DFT results

When the (1 1 0) facet of thorium(IV) chloride (ThCl<sub>4</sub>) (I4<sub>1</sub>/a, #88) (film 9.1 angstroms in thickness) is calculated with HISS+SOC, the theoretical E<sub>g</sub> is 6.28 eV.
We ran DFT-PBEsol on ordered Sr<sub>0.5</sub>Ca<sub>1.5</sub>Ge (1 1 0) (Pmc2<sub>1</sub>, #26) (film 4.3 angstroms in thickness) (remark: doubtful: the k-mesh, or the interpolation on it, may be too coarse) and found that its work function φ is 2.20 eV.
When Mo<sub>4</sub>Ru<sub>6</sub>CoNi (Cm, #8) is calculated with DFT-r2SCAN, the mean bond length at the Ni site for 12-fold coordination is 2.643 Å and the mean bond length at the Co site for 12-fold coordination is 2.642 Å.
When a neutral Ba vacancy (V<sub>Ba</sub>) in BaSrSi (F-43m, #216) (simulation box of 24 atoms) is calculated with DFT-r2SCAN, the average outward movement of the atoms coordinating the defect site is 0.118 Å and the largest host-atom relaxation distance is 0.378 Å.
We ran vdW-DF3-opt1 on a neutral N vacancy (site 1 of 6) in Zr2TiNb3N6 (P3m1) (48-atom cell, from the pure elements) (remark: doubtful: it includes the strain energy of another functional's geometry) and found that its E<sub>f</sub> is 3.50 eV.
We ran DFT-HSE06 on the (10-10) surface of VAl5 (P6322) (8.4 Å film) (remark: doubtful: it includes the strain energy of another functional's geometry) and found that its surface energy γ is 1.52 J m-2.
We ran DFT-HSE06 on a substitutional Ti impurity at the Ir site (Ti<sub>Ir</sub>) in rutile-type iridium dioxide (substituted fraction x = 1/8) and found that its density of states within about 0.4 eV of the Fermi energy is 0.309 states/eV per atom.
When a substitutional As impurity at the Te site (As<sub>Te</sub>) (site 1 of 4) in MgBeCd<sub>2</sub>Te<sub>4</sub> (P1, #1) (substituted fraction x = 1/16) is calculated with MACE-MPA-0 (machine-learned potential), the ΔE<sub>sub</sub> is 0.89 eV.
We ran r2SCAN+D3(BJ) on the (001) surface of Ti2NbGe6 (C222) (6.7 Å film) and found that its density of states within about 0.2 eV of the Fermi energy is 0.916 states/eV per atom.
When BaSb<sub>2</sub>P (C2/m, #12) is calculated with DFT-PBEsol, the density of states within about 0.4 eV of the Fermi energy is 0.159 states/eV per atom.
When SrZn<sub>3</sub> (1 0 0) (C2/m, #12) (film 10.6 angstroms in thickness) is calculated with r2SCAN+rVV10, the surface energy γ is 0.85 J m-2.
We ran DFT-PBEsol on ordered Mg<sub>0.5</sub>Cd<sub>0.25</sub>Zn<sub>0.25</sub>O (P3m1, #156) and found that its heat of formation is -1.92 eV atom⁻¹.
When Rh<sub>2</sub>In<sub>3</sub> (0001) (P-3m1, #164) (film 16.4 angstroms in thickness) is calculated with DFT-HSE06, the density of states within about 0.2 eV of the Fermi energy is 0.403 states/eV per atom.
We ran DFT-PBEsol on Co<sub>4</sub>InSe<sub>8</sub> (I-4m2, #119) and found that its density of states within about 0.4 eV of the Fermi energy is 0.618 states/eV per atom.
When Pd substituting for Cu (site 1 of 3) in AuCu6Sn5 (P-6m2) (1 in 18) is calculated with r2SCAN+rVV10, the density of states within about 0.4 eV of the Fermi energy is 0.335 states/eV per atom.
We ran DFT-PBEsol on Ni<sub>5</sub>Ga<sub>2</sub>Sb (I4/mmm, #139) (remark: without LO-TO splitting) and found that its highest Γ-point phonon frequency is 260 1/cm.